Calculated properties

Formula  Space group  Case  Theory  Remark  C–P stretching force constant for the 3 nearest P atoms among the neighbors of C and of its initial site [eV/Å²]  C–P bond-stretching force constant (4th closest P atom among the neighbours of C and of its original site) [eV/Å²]
zinc-blende InP  F-43m  carbon incorporated on the indium sublattice, charge -1, C relaxed off the site  DFT-PBEsol  rough, as its electronic state depends on the k-points; the force constants are rough  10.3  0.2